Calculations on Ti$_{10}$FeSb$_5$ [I422] with r2SCAN meta-GGA yield a maximum integrated spin magnetization within an atomic sphere of 2.51 Bohr magnetons.